{"compound": "Ca₃RhO₆", "space_group": "R-3c", "method": "r2SCAN", "net spin moment [μB/atom]": 0.00}